Calculated properties

Task: estimate the HSE06-D3(BJ)//r2SCAN+rVV10 result for the reaction [I]* + Hf(NMe2)4 → NMe2* + [I]Hf(NMe2)3 (Hf(NMe2)4 = tetrakis(dimethylamido)hafnium) at a full inhibitor layer of iodoethane (bound by EtI → C2H5* + I*; 1.7 per nm²) on amorphous HfO$_2$ with 6.7 OH per 100 Å² of surface (1.19 nm² supercell) (remark: not checked against measurements; one patch of a glass that a learned potential made; other bonds change too).
Answer: reaction energy (from the separated reactants to the separated products) -0.68 eV

Task: estimate the r²SCAN result for an O atom (bonded to 2 In and 1 Zn; 2.79 Å from the defect) at interstitial H (charge -1; as H on metal; nearest metals Zn at 1.6 Å, Zn at 1.7 Å, Zn at 2.9 Å, Zn at 3.1 Å and In at 3.3 Å) in a-InGaZnO$_4$ at a low density of 5.53 g/cm³ (remark: not checked against measurements; a learned potential made the glass; usually not the lowest form at this charge; without the cell's charged background, about 0.2 eV higher per unit of positive charge; with the core hole its sign may differ).
Answer: initial-state O 1s binding-energy shift (relative to its element's mean in the defect-free film) -0.41 eV and initial-state O 1s binding-energy shift (relative to the same atom without the defect) -0.24 eV

Task: estimate the HSE06 + Boltzmann transport with a constant mean free path result for PbPdY (P$\bar{6}$2m, no. 189) (crystal structure from r2SCAN) (remark: not checked against measurements).
Answer: transverse orbital magnetoresistance Δρ/ρ (averaged over three axes, with field times mean free path at 100 T nm) 1.5 %, transverse orbital magnetoresistance Δρ/ρ (averaged over three axes, with field times mean free path at 1000 T nm) 44 %, longitudinal orbital magnetoresistance Δρ/ρ (averaged over three axes, with field times mean free path at 100 T nm) 0.56 % and longitudinal orbital magnetoresistance Δρ/ρ (averaged over three axes, with field times mean free path at 1000 T nm) 16 %

Q: What does HSE give for F on O's site next to interstitial H in alpha-quartz SiO2 (P3221) (charge +1, spin 1/2, about C1 symmetry, nucleus: O with 2 Si at 1.61 to 1.62 Å, 2.48 Å from the atom with the most spin) (remark: this charge is never the stable one)?
A: The isotropic ¹⁷O hyperfine coupling a is -13.6 MHz, the axial ¹⁷O hyperfine coupling b (A∥ = a + 2b) is -2.72 MHz, the quadrupole coupling eQVzz/h of ¹⁷O is -5.35 MHz, the field-gradient asymmetry η is 0.27, the net spin on the atom (in its Voronoi cell) is 0.014 electrons and the net s spin on the atom (in its PAW sphere) is 0.002 electrons.

Task: estimate the optB88-vdW//rev-vdW-DF2 result for Al(Me-amd)Cl2 adsorbed on Al-terminated θ-CuAl2(001) (Me-amd: N,N'-dimethylacetamidinate) (remark: the same calculation in rev-vdW-DF2 missed its lab check).
Answer: adsorption energy (negative if bound) -2.03 eV and formation energy (against Al(s), CH4(g), NH3(g), HCl(g) and H2(g)) -1.44 eV

Q: What does LC-ωPBE-D3(BJ)/SMD//B3LYP-D4 give for the aqueous cleavage of the Ge-O bond of Ge(OH)2F-OSiH3 (a cluster model of SiGe's oxide) by acid hydrolysis with H3O⁺ (3 further explicit waters, etchant at 1 mol/L, associative path) (remark: this method missed its lab check; the change with temperature is unreliable; probably too high, as the hydronium must stay beside the bond)?
A: The log10 of the Eyring rate per bond in s⁻¹ (80 °C, 1 mol/L of etchant) is 2.6 and the log10 of the Eyring rate per bond in s⁻¹ (160 °C, 1 mol/L of etchant) is 2.5.

Task: estimate the r2SCAN+rVV10 result for ZrO$_2$:(Mg,Mo) in the polar Pca2₁ phase, on 3.12% and 3.12% of cation sites respectively (fully relaxed, single Zr$_{30}$MgMoO$_{64}$ SQS).
Answer: density 5.965 g/cm³ and effective polar phonon frequency 297 cm-1

Task: estimate the r2SCAN+rVV10 result for antipolar orthorhombic (Pbca) Hf0.5Zr0.5O2 with Y on 6.25% of the cation sites, compensating vacancies on 1.56% of the O sites and uncompensated vacancies on 3.12% of the O sites (stress-free, one quasi-random Hf15Zr15Y2O61 cell) (remark: not checked against measurements).
Answer: shortest edge of the pseudocubic cell 5.034 Å, middle edge of the pseudocubic cell 5.070 Å and longest edge of the pseudocubic cell 5.251 Å